r2SCAN+rVV10 predicts that rhombohedral KTl₂O₂F₃ (R3̄m, no. 166) has a heat of formation of -1.7 eV/atom.
r2SCAN+rVV10 gives tetragonal Ca₂Cr₂Ge₂C (I4/mmm, no. 139) a heat of formation of -0.4 eV/atom.
r2SCAN predicts that monoclinic thallium vanadium oxide TlV₂O₅ (Cc, no. 9) has a heat of formation of -2.3 eV/atom.
r2SCAN+U gives monoclinic iron fluoride FeF₂ (C2/m, no. 12) a heat of formation of -2.5 eV/atom. Experimentally, FeF2 (P42/mnm) has a formation enthalpy of -702.9 kJ/mol (298 K).
r2SCAN+rVV10 predicts that tetragonal Cu₂ZnSiSe₄ (I4̄, no. 82) has a heat of formation of -0.5 eV/atom.
r2SCAN gives cubic intermetallic ScCrTcRu (F4̄3m, no. 216) a heat of formation of -0.1 eV/atom.
r2SCAN gives TaIr3B (Pm-3m) a heat of formation of -0.1 eV/atom.
r2SCAN+U+rVV10 gives orthorhombic magnesium manganese chloride MgMn₂Cl₆ (Pnnm, no. 58) a heat of formation of -1.8 eV/atom.